## SrPbZn2O2S2 (P3m1), sheet, 1 layer
rev-vdW-DF2 results
remark: doubtful
ionization potential (IP): 7.03 eV

## (110)-oriented Br6Li2U surface (C2/m), 11.4 Å film
TASK results
ionization potential (IP): 5.82 eV

## GaAl$_2$P$_3$ (P31m, no. 157), (10-10) face, 11.6 Å film
optB88-vdW results
ionization potential (IP): 5.97 eV

## CaP4 (P21/c), (010) surface, 7.7 Å film
HSE06 results
ionization potential (IP): 4.74 eV

## Zr3Se4Te2 (C2/m), sheet, 2 layers
r2SCAN+D3(BJ) results
ionization potential (IP): 5.22 eV

## LuNbO4 (C2/m), (001) surface, 13.5 Å film
HSE06 results
ionization potential (IP): 8.40 eV

## LiZrRhSn (F-43m), (110) surface, 9.0 Å film
r2SCAN+rVV10 results
ionization potential (IP): 3.22 eV

## TiSi$_2$C$_3$ (P3m1, no. 156), (11-20) face, 7.8 Å film
LDA results
ionization potential (IP): 4.65 eV

## CsHgBrI2 (P21/m), (010) surface, 10.1 Å film
PBEsol results
ionization potential (IP): 5.97 eV

## calcium squarate (CaC$_4$O$_4$) (I4$_1$/amd, no. 141), (110) face, 7.3 Å film
PBEsol+D3(BJ) results
ionization potential (IP): 6.72 eV

## Cd2Zn3STe4 (R3m), (11-20) surface, 8.6 Å film
HISS results
ionization potential (IP): 6.16 eV

## HgGaSbTe (R3m, no. 160), (11-20) face, 4.4 Å film
N12-SX results
ionization potential (IP): 5.23 eV